First-principles data

compound; space group; system; functional; result
monoclinic OsBiSe; P2_1/c; 189Os Mössbauer spectrum; DFT (r2SCAN); isomer shift against a source of ¹⁸⁹Ir (Os) 1.08 mm/s
tetragonal AlInAu2La; P4/nmm; -; DFT (r2SCAN); "mean Bader charge (La) 1.64 e; mean Bader charge (Au) -1.78 e; mean Bader charge (In) 0.24 e; mean Bader charge (Al) 1.68 e"